Crystal	Symmetry	System	Theory	Remark	Result
zinc-blende AsGa	F$\bar{4}$3m, no. 216	Al$_{\mathrm{i}}$, q = +1, no scattering by free electrons or holes	HSE06 (partly with r²SCAN force constants) + T-matrix and Boltzmann transport	the same calculation in r2SCAN missed its lab check on dopants that give free carriers; the defect's scattering is probably a little low	κ$_{L}$ at 300 K with 1 × 10¹⁷ defects/cm³ 46.1 W/(m K); κ$_{ph}$ (T = 300 K, n$_{def}$ = 1 × 10¹⁸ cm⁻³) 45.4 W/(m K); lattice heat conductivity for 1 × 10¹⁹ defects per cubic centimeter at 300 K 40.4 W/(m K); lattice thermal conductivity at 300 K for a defect concentration of 1 × 10²⁰ cm⁻³ 24.9 W/(m K); κ$_{ph}$ (T = 300 K, n$_{def}$ = 1 × 10²¹ cm⁻³) 10.9 W/(m K)
single hydrogen atom at an oxygen vacancy site in amorphous In-Ga-Zn oxide, cation ratio In:Ga:Zn = 2:3:1	-	per-site values, averaged	HISS + transition-state theory with r²SCAN prefactors	a learned potential made the glass; not checked against measurements; in r2SCAN it would probably ionise first at some sites	log10 hopping rate [s⁻¹], metal-bound H to OH, lowest-E$_{a}$ hop, charge state +1, 100 °C -6.2; log10 hopping rate [s⁻¹], metal-bound H to OH, lowest-E$_{a}$ hop, charge state +1, 250 °C -0.7; log10 hopping rate [s⁻¹], metal-bound H to OH, lowest-E$_{a}$ hop, charge state +1, 400 °C 2.4
gas-phase reaction SiH2I2 → SiH2I + I	-	-	optB88-vdW//PBE0-D3(BJ)	not checked against measurements	ΔH_298K of reaction 282.3 kJ mol⁻¹
clean (100)-oriented TiN surface	-	reaction MoCl5 → MoCl4* + Cl* at a full inhibitor layer of benzotriazole (bound by benzotriazole → C6H4N3* + ½ H2; 5.0 per nm²), lateral cell area 1.78 nm², under 10 Pa of gas	transition-state theory on r²SCAN+rVV10	not checked against measurements; from a constrained structure, not a true saddle; with estimated vibrations	log10 of the reactive sticking probability at 400 °C -31.8
solution-phase equilibrium [Bi(H$_{2}$O$_{2}$)(OH)(H$_{2}$O)$_{4}$]²⁺ ⇌ [Bi(HO$_{2}$)(OH)(H$_{2}$O)$_{3}$]⁺ + H⁺ + H$_{2}$O (solvent: water)	-	ligand, in any protonation state: peroxide	PBE0-D3(BJ)/SMD//B3LYP-D4 with 12 explicit outer waters	the same calculation in ωB97M-V/SMD missed its lab check; the method's mean absolute error on like measurements is 2.2 log units	pK_a at 25 °C 0.3
low-density a-InGaZnO$_{4}$ model with ρ = 5.53 g·cm⁻³	-	Ga atom (bonded to 4 O; 3.90 Å from the defect) at an O vacancy holding one H (charge -1; as H on metal; the missing O was bonded to 2 In and 1 Zn; nearest metals Zn at 1.7 Å, In at 1.7 Å, In at 2.3 Å, Zn at 3.2 Å and In at 3.3 Å)	r2SCAN	not checked against measurements; a learned potential made the glass; metals trap two of the electrons, and in HSE06 such forms are almost never as stable as charge +1; without the cell's charged background, about 0.2 eV higher per unit of positive charge; with the core hole its sign may differ	initial-state chemical shift of the Ga 1s binding energy from its mean in the defect-free film -0.15 eV; Ga 1s binding energy shift in the initial-state approximation, relative to the same atom without the defect -0.03 eV
V_O near the SiO$_{2}$/4H-SiC(11$\bar{2}$0) interface	-	layer: amorphous SiO$_{2}$, distance from interface 1: 0.6 Å, bonded atoms: 2 Si	r2SCAN	one site in one model; the same calculation in HSE06 missed its lab check	Hubbard U of the defect level, U_eff, with q = +1 as the middle charge state 0.49 eV
F$_{2}$ on dehydrated amorphous SiO$_{2}$ with strained, exposed Si and 1.4 free OH/nm²	-	adsorbed as the whole molecule, 0.69 per square nanometre	RPBE-D3//r²SCAN+rVV10	the same calculation in r2SCAN+rVV10 missed its lab check; one small patch, and a learned potential made the glass; the surface is metastable, as it has a lower form; at best metastable, as a reacted form is lower in r2SCAN+rVV10	adsorption energy (negative if bound) -0.09 eV
clean Si(100)-p(2×2) surface with asymmetric dimers	-	O atom (bonded to C) of intact adsorbed CO2, areal coverage of 0.85 per square nanometer	r²SCAN on r²SCAN+rVV10 geometries	-	net Bader charge of the oxygen atom in the ground state -1.14 e
Si$_{0.5}$Ge$_{0.5}$(100)-(2×1) surface, each dimer atom capped by one F	-	etch step (*Ge)SiF3 + *Ge-F → *Ge + *Ge + SiF4(g) (SiF4 leaving, with a neighbour's F; once the site has reacted with 2 F2), initial bond lengths at one Si site: Si–F 1.56, 1.59, 1.59 Å, Si–Ge 2.36 Å, cell area 1.22 nm²	RPBE//r²SCAN+rVV10	r2SCAN+rVV10 missed its lab check on barriers; one random arrangement of the alloy	activation energy barrier 0.48 eV; E$_{a}$,rev (from the adsorbed products) 1.84 eV
adsorbate-free wurtzite ZnO(10$\bar{1}$0)	-	reaction Zn* + 2 HCl(g) + 2 PMe3(g) → Zn vacancy holding 2 H + ZnCl2(PMe3)2(g) at a top Zn atom (originally bonded to 3 O), in-plane supercell area: 1.34 nm2	ωB97M-V//r²SCAN+rVV10	not checked against measurements	overall reaction energy per atom removed -3.24 eV
gaseous ScCl3(NHMe2)⁻	-	doublet, anion of: trichloro(dimethylamine)scandium	ωB97X-D3(BJ)	-	shortest centre–ligand Sc–Cl bond distance 2.420 Å; longest Sc–Cl distance from the central atom to a ligand 2.478 Å; R_Sc–N 2.390 Å; smallest ∠(Cl–Sc–Cl) 109 degrees; max. bond angle Cl-Sc-Cl 137 degrees; minimum bond angle θ(Cl–Sc–N) 80 degrees
amorphous indium gallium zinc oxide (In:Ga:Zn = 5:1:6 in atomic ratio) with interstitial oxygen	-	at a site where it rests at charge 0 as a peroxide ion, with O bonded to Zn at 1.97 Å, Zn at 1.99 Å, and O bonded to In at 2.15 Å, In at 2.24 Å, Fermi level at the conduction band minimum, against ½O2	HISS	a learned potential made the glass; not checked against measurements, and a related check on crystals missed; one site in one model	E$_{f}$ (q = 0) 0.71 eV; E$_{f}$ (q = -2) -0.87 eV
fourth intermediate in the aqueous cleavage of the Si-N bond of Si(NH2)3-N(SiH3)2 (a cluster model of silicon nitride) by H3PO4 with H3O⁺	-	3 further explicit waters, etchant at 1 mol/L, its parts already together, associative path; at this point: adduct	ωB97M-V/SMD//B3LYP-D4	-	Si-N Wiberg bond order (bond to the leaving group) 0.64; IAO-derived charge of the silicon center 1.72 e; IAO-derived partial atomic charge on the N being displaced -1.32 e
bare Pt(111) following chlorine adsorption, 5.0 × 10¹⁴ cm⁻² Cl added	-	in-plane supercell area: 0.80 nm2	RPBE//r²SCAN+rVV10	r2SCAN+rVV10 missed its lab check on level shifts; r2SCAN+rVV10's magnetism here may be an artefact	work function Φ 5.34 eV; work function shift with respect to the unmodified surface -0.16 eV
amorphous In-Ga-Zn oxide (In:Ga:Zn = 3:2:1)	-	In atom (bonded to 5 O; 2.85 Å from the defect) at an O vacancy holding one H (charge -1; as H on metal; the missing O was bonded to 3 In and 1 Ga; nearest metals Ga at 2.0 Å, In at 2.3 Å, In at 2.3 Å, In at 2.8 Å and Zn at 3.5 Å)	r2SCAN	such values missed their lab check, which had only other elements; a learned potential made the glass; it may ionize in a larger cell; metals trap two of the electrons, and in HSE06 such forms are almost never as stable as charge +1; includes a lasting rearrangement of the glass	¹¹⁵In C_Q 239 MHz; EFG asymmetry parameter η 0.53